Computed values

When In$_3$Al$_2$P$_4$As (space group Imm2) is calculated with GGA-PBEsol, the conduction-band effective mass is 0.11 m_e.